DFT results

When the Y-Ru-Rh compound Y₆Ru₅Rh in Cmmm is calculated with DFT (r2SCAN), the cell volume per atom is 20 Å^3/atom.